Calculated properties

Formula; Space group; Case; Theory; Remark; Axial part (A∥ − A_iso)/2 of the ⁵³Cr hyperfine tensor [MHz]
C; Fd-3m; substitutional Cr impurity (CrC), charge -1, spin 1/2, about D2d symmetry, nucleus: Cr with 12 C at 1.78 to 2.57 Å, part of the defect and with the most spin; PBEsol on HSE06 geometries; "transition-metal guests' couplings missed their lab check; the orbital term is left out, and may be large"; -20.9